1. beta-quartz-type beryllium difluoride, Cu incorporated on the Be sublattice (Cu_Be), 1 in 9: PBE0 (remark: doubtful) theoretical widest DOS gap near the Fermi level EF 5.803 eV
2. Ga2PAs in P3m1, neutral As interstitial, 36-atom cell: HSE03 largest single-site spin moment (m_max) 0.190 μ_B
3. vacancy-ordered double perovskite rubidium hexabromotellurate(IV) in Fm-3m, neutral Br vacancy (V_Br), 36-atom cell, from the pure elements: SevenNet-l3i5 (machine-learned potential) defect formation enthalpy ΔHf 0.9 eV
4. 2H-stannic sulfide in P-3m1: r²SCAN+D3(BJ) electron effective mass m* 0.43 m₀
5. TiHfTe4, neutral Hf vacancy (V_Hf) in a sheet, 36-atom cell, from the pure elements: PBEsol (remark: doubtful) defect formation enthalpy ΔHf 4.1 eV
6. WTi9Ge6 in Amm2, neutral antisite W on the Ti sublattice (W_Ti) (site 4 of 4), 32-atom cell, from the pure elements: PET-OMAD-S (machine-learned potential) defect formation enthalpy ΔHf 1.4 eV
7. TiHfSbP in P6_3mc, As incorporated on the P sublattice (As_P), 1 in 8: PBE DOS within ~0.4 eV of EF 0.378 states/eV per atom
8. Ni3Cu3Al2 in P-4m2, neutral Al vacancy, 32-atom cell: PBEsol avg. 1NN radial relaxation around the defect (+ outward, − inward) -0.040 Å, max. displacement of host atoms 0.087 Å